DFT results

When a substitutional fluorine impurity (F_O) in amorphous InGaZnO₄ (O site, original bond lengths 1.82 Å (Ga), 2.01 Å (Zn), 2.11 Å (In)) is calculated with DFT-HSE06 (remark: a learned potential made the glass; not checked against measurements; one site in one model), the energy of the oxygen vacancy filling reaction with half a molecule of F₂ (defect charge 0 unfilled and +1 filled, Fermi level at the conduction band minimum, negative if favoured) is -4.05 eV and the energy of the oxygen vacancy filling reaction with half a molecule of F₂ (defect charge +2 unfilled and +1 filled, Fermi level at the conduction band minimum, negative if favoured) is -4.51 eV.
We ran LAK on r2SCAN geometries on heavily aluminum-doped 4H-SiC (P6_3mc) with 1.56% carbon-site substitution (7.6×10²⁰ cm⁻³) (neutral dopant in a periodic supercell, hexagonal site with 4 Si neighbors, undoped r2SCAN lattice parameters, 3m site symmetry, without SOC) (remark: not checked against measurements; another form is close in energy, and other methods may prefer it; one dopant per cell can't show mixed charge states) and found that its number of free carriers per dopant atom in the host bands is 0.00.
We ran optB88-vdW//rev-vdW-DF2 on the reaction Mo(EtCp)2* + O* → Mo(cyclo[C(CH2CH2)CHCHCHCH])(EtCp)* + OH* on Mo(110) (remark: the same calculation in rev-vdW-DF2 missed its lab check) and found that its ETS − EIS, with the reactants adsorbed separately as the initial state is 1.62 eV.
We ran r2SCAN + T-matrix and Boltzmann transport on substitutional O (OGe) in alpha-Ge (net charge -2, off-centre O in the optimised geometry, akin to an interstitial with an adjacent vacancy, scattering by mobile carriers omitted) (remark: this method missed its lab check on dopants that give free carriers; rough, as it's largely extrapolated to long waves; rough, as its electronic state depends on the k-points; rough, as an atom is too loosely held to be harmonic; sensitive to a small gap between the defect's levels) and found that its phononic thermal conductivity at 300 K with 1 × 10²¹ defects per cubic centimetre is 7.43 W/m·K.
When F on O's site in amorphous In-Ga-Zn oxide (In:Ga:Zn = 4:2:3) (mean over sites) is calculated with DFT-HSE06 (remark: a learned potential made the glass; not checked against measurements; the sites that gave a value needn't be typical), the energy of the oxygen vacancy filling reaction with half a molecule of F₂ (defect charge +2 unfilled and +1 filled, Fermi level at the conduction band minimum, negative if favoured) is -4.35 eV.
When the bond-breaking step that turns adsorbed SiH₃I into adsorbed SiH₃ plus iodine adatom on Si/Ti-terminated Ti₅Si₃(0001) is calculated with optB88-vdW//rev-vdW-DF2 (remark: the same calculation in rev-vdW-DF2 missed its lab check; the program warned about an electronic state; it probably has a faster way to split), the transition-state energy referenced to the vapour-phase reactant is -2.37 eV.
We ran LAK on r2SCAN geometries on an O atom (bonded to 1 In and 3 Zn; 3.14 Å from the defect) at interstitial H (charge +1; as a hydroxyl; nearest metals Zn at 2.3 Å, In at 2.6 Å, In at 2.8 Å, In at 2.9 Å and Zn at 3.2 Å) in a-In-Zn-O (cation ratio In:Zn = 1:2) (remark: such values missed their lab check; a learned potential made the glass) and found that its oxygen-17 quadrupolar coupling C_Q is 2.32 MHz.
We ran CCSD(T)//ωB97X-D3(BJ) on the gas-phase electron-impact dissociative ionization e + MnBr(CO) → MnBr⁺ + CO + 2e (remark: not checked against measurements; spin-contaminated) and found that its thermochemical onset at 0 K is 8.18 eV.